- V2Te9(010) surface (C2/c), terminated by 3 Te over 2 Te, from the bulk band edges: hybrid DFT (HSE06) EA 4.2 eV